First-principles data

Task: estimate the r²SCAN result for Ta2B (I4/mcm).
Answer: single-crystal elastic constant C11 527 GPa, single-crystal elastic constant C12 103 GPa, single-crystal elastic constant C13 156 GPa, single-crystal elastic constant C33 463 GPa, single-crystal elastic constant C44 202 GPa and single-crystal elastic constant C66 202 GPa